compound & symmetry & system & functional & remark & top zone-centre optical mode [cm^-1] \\
\hline
WNbRuCu intermetallic & P2/m & - & PBEsol & without LO-TO splitting & 249 \\
Hf5Te & C2/m & - & PBEsol & without LO-TO splitting & 147 \\
Au4In2Sn3BiSb2 & I-42m & - & MACE-MPA-0 (machine-learned potential) & without LO-TO splitting & 131 \\
barium palladium gold phosphide Ba2PdAuP2 & P-6m2 & pressure: 4 GPa & HSE06 & without LO-TO splitting & 271 \\